{"formula": "Zn2Ni6CN", "sg": "P4/mmm", "xc": "r2SCAN", "average imaginary part of the interband relative permittivity (800–2500 nm)": 29}
{"formula": "Sn3AgSr2", "sg": "Cm", "xc": "r2SCAN", "average imaginary part of the interband relative permittivity (800–2500 nm)": 28}
{"formula": "Sc3S4", "sg": "C2/m", "xc": "r2SCAN", "average imaginary part of the interband relative permittivity (800–2500 nm)": 8.5}
{"formula": "GaIrRhLa2", "sg": "P4/nmm", "xc": "r2SCAN", "average imaginary part of the interband relative permittivity (800–2500 nm)": 28}
{"formula": "IrTbGe", "sg": "Pnma", "xc": "r2SCAN", "average imaginary part of the interband relative permittivity (800–2500 nm)": 23}
{"formula": "ordered SrGa0.5Al3.5", "sg": "P-4m2", "xc": "r2SCAN", "average imaginary part of the interband relative permittivity (800–2500 nm)": 20}
{"formula": "Rh5Zr3Si2", "sg": "P4/mbm", "xc": "r2SCAN", "average imaginary part of the interband relative permittivity (800–2500 nm)": 28}
{"formula": "Hf2BiAs", "sg": "P63/mmc", "xc": "r2SCAN", "average imaginary part of the interband relative permittivity (800–2500 nm)": 35}
{"formula": "Ir9Ta2Hf", "sg": "P4/mmm", "xc": "r2SCAN", "average imaginary part of the interband relative permittivity (800–2500 nm)": 27}
{"formula": "Bi2Sc2BaO", "sg": "P4/mmm", "xc": "r²SCAN+rVV10", "average imaginary part of the interband relative permittivity (800–2500 nm)": 9.7}
{"formula": "Ga2Ru2SrB", "sg": "P4/mmm", "xc": "r2SCAN", "average imaginary part of the interband relative permittivity (800–2500 nm)": 18}
{"formula": "Au4Cu5", "sg": "I4/mmm", "xc": "r2SCAN", "average imaginary part of the interband relative permittivity (800–2500 nm)": 18}